compound  system  method  rise of the AlF2 (at 94.11 fs) [Å]
fluorinated α-Al2O3(0001), with 15.3 bridging F per nm², then modified (O replaced by 2 F: 1.5 per nm²)  recoil ejection of AlF2 from the surface, COM kick to AlF₂ along the outward normal, E_recoil = 11.42 eV, 3 Al-F bonds to slab, group's Al at depth 1.10 Å from topmost atom, A_cell = 1.37 nm², T = 0 K, one run  r2SCAN molecular dynamics  3.51